| formula | space group | method | result |
|---|---|---|---|
| KMgInAs2 | C2/m | r2SCAN+rVV10 | mean Bader charge (K) 0.81 e; mean Bader charge (Mg) 1.60 e; mean Bader charge (In) 0.68 e; mean Bader charge (As) -1.54 e |
| ordered In0.75Ga0.25 | Pmmn | r²SCAN | interband ε2 (3 eV) 6.5; interband ε2 (5 eV) 1.4 |